Calculated properties

DFT-r2SCAN predicts that Al5 Ir1 Sc6 (space group No. 65) has a V_zz at the Ir nucleus of 6.23 ×10²¹ V/m², an Ir-site field-gradient asymmetry parameter of 0.13, an absolute value of the nuclear quadrupole coupling constant of iridium of 123 MHz and a highest nuclear quadrupole resonance frequency of iridium of 61.7 MHz.